Computed values

PET-OMat-S (machine-learned potential) predicts that ZrTiV4 (F-43m) has a cell volume per atom of 15.8 Å^3/atom. r2SCAN gives Pb₄Ge₃Si₃ (Imm2, No. 44) a volumetric mass density of 6.543 g cm⁻³, a mean nearest-neighbour distance of 2.599 Å, an a-axis length of 4.204 Å, a lattice constant b of 4.343 Å, a c of 31.44 Å and an average nearest-neighbor distance at the 4-coordinate Pb site of 2.762 Å. r2SCAN gives In₂GaAlP₃Sb (Cm, No. 8) (+2% biaxial strain parallel to (001)) a wavenumber of the lowest-lying optical phonon at the Brillouin zone centre (negative if imaginary) of 63.91 1/cm. SevenNet-l3i5 (machine-learned potential) predicts that ScNb₃Zr₂ (P6̄2m, No. 189) has a cell volume per atom of 20.9 Å^3/atom. WC predicts that AlB2-type tantalum diboride has a DOS near EF (about ±0.4 eV) of 0.333 states/eV per atom. r2SCAN predicts that K₃NbSeTe₃ (R3m, No. 160) has an a-axis length of 12.21 Å, a c of 7.078 Å, a volumetric mass density of 3.666 g cm⁻³ and a mean nearest-neighbour distance of 2.809 Å. M05-2X predicts that CaAgBi (F-43m) has a calculated min. direct gap of 1.908 eV. r2SCAN+D3(BJ)-ATM predicts that LuCuO₂ (P6₃/mmc, No. 194) (remark: without LO-TO splitting) has a highest Γ-point phonon frequency of 749 1/cm.